Computed values

Y4CoGa3 [Pmm2] by r²SCAN → root-mean-square Fermi velocity 3.15 10⁵ m/s, plasma frequency along a 3.20 eV, plasma frequency along b 2.85 eV, plasma frequency along c 1.49 eV
Sc2Si3 [Fdd2] by r²SCAN → root-mean-square Fermi velocity 4.12 10⁵ m/s, plasma frequency along a 3.23 eV, plasma frequency along b 2.45 eV, plasma frequency along c 3.08 eV
Li2BaPt [R3m] by r²SCAN → root-mean-square Fermi velocity 3.95 10⁵ m/s, plasma frequency along a 2.07 eV, plasma frequency along b 2.07 eV, plasma frequency along c 2.03 eV
SrCu4As2 [R-3m] by r²SCAN → root-mean-square Fermi velocity 5.11 10⁵ m/s, plasma frequency along a 2.88 eV, plasma frequency along b 2.88 eV, plasma frequency along c 2.58 eV
PdAuTe4 [P2/m] by r²SCAN → root-mean-square Fermi velocity 6.31 10⁵ m/s, plasma frequency along a 4.38 eV, plasma frequency along b 4.41 eV, plasma frequency along c 4.06 eV
Hf5N2 [R-3m] by r²SCAN → root-mean-square Fermi velocity 2.95 10⁵ m/s, plasma frequency along a 3.52 eV, plasma frequency along b 3.52 eV, plasma frequency along c 3.35 eV
YHf3N4 [Cmmm] by r²SCAN → root-mean-square Fermi velocity 9.67 10⁵ m/s, plasma frequency along a 7.44 eV, plasma frequency along b 7.12 eV, plasma frequency along c 6.97 eV
ThCu4Al8 [I4/mmm] by r²SCAN → root-mean-square Fermi velocity 5.49 10⁵ m/s, plasma frequency along a 4.22 eV, plasma frequency along b 4.22 eV, plasma frequency along c 4.40 eV
Pd4Si [I4/m] by r²SCAN → root-mean-square Fermi velocity 6.06 10⁵ m/s, plasma frequency along a 5.76 eV, plasma frequency along b 5.76 eV, plasma frequency along c 5.26 eV
BaSbAs [P21/m] by r²SCAN → root-mean-square Fermi velocity 5.54 10⁵ m/s, plasma frequency along a 2.41 eV, plasma frequency along b 4.05 eV, plasma frequency along c 0.97 eV
Li2Cu3Ge [R-3m] by r²SCAN → root-mean-square Fermi velocity 7.49 10⁵ m/s, plasma frequency along a 4.91 eV, plasma frequency along b 4.91 eV, plasma frequency along c 7.88 eV
Zr2BS MAX phase by r²SCAN → root-mean-square Fermi velocity 5.19 10⁵ m/s, plasma frequency along a 4.86 eV, plasma frequency along b 4.86 eV, plasma frequency along c 1.67 eV